Q: What does TM give for ordered Ga0.4Al0.2In0.4N in R3m, rhombohedral?
A: The volume is 12.9 Å³ per atom.